At the PBEsol on r²SCAN+rVV10 geometries level, perovskite SrZrO3:La,Na (1 La_Sr + 1 Na_Sr per 8 f.u.) (lowest-energy configuration found, zero stress, space group Pm, pseudocubic axes with a ≤ b ≤ c) (remark: not checked against measurements) shows a mean Sr Born charge Z* parallel to a of 2.46 e, a mean Born effective charge Z*bb of Sr of 2.46 e, a Born effective charge along c averaged over all Sr ions of 2.55 e, a mean La Born charge Z* parallel to a of 4.33 e, a mean Born effective charge Z*bb of La of 3.93 e and a Born effective charge along c averaged over all La ions of 3.80 e. According to PBEsol on r²SCAN+rVV10 geometries, perovskite SrZrO3 with 1 Ga for Zr and 1 Ta for Zr in 8 formula units (lowest arrangement found, stress-free, space group P-1, pseudocubic axes a ≤ b ≤ c) (remark: not checked against measurements) has a mean Sr Born charge Z* parallel to a of 2.53 e, a mean Born effective charge Z*bb of Sr of 2.54 e, a Born effective charge along c averaged over all Sr ions of 2.49 e, a mean Zr Born charge Z* parallel to a of 5.88 e, a mean Born effective charge Z*bb of Zr of 5.88 e and a Born effective charge along c averaged over all Zr ions of 5.96 e.